Computed values

| Compound | System | Theory | Kinetic energy of the struck atom (at 882.19 fs) [eV] | Kinetic energy of the struck atom (at 1324.69 fs) [eV] |
|---|---|---|---|---|
| Sb2Te3 | recoiling Te atom, tetradymite structure, bonded to 3 Sb, 140-atom cell at 0 K, at r2SCAN+rVV10's lattice, kicked about 3° off the line of one of its bonds, towards that neighbour, 3° from pointing at a bonded neighbour, 53° from the c axis, on a line that passes 0.2 Å from the Sb atom 3.0 Å ahead, one trajectory after a recoil of 35.7 eV | r2SCAN molecular dynamics | 0.48 | 0.13 |